Computed values

formula	space group	method	atomic volume [Å^3/atom]
monoclinic La6HfSc2	C2/m, #12	PBEsol	29.7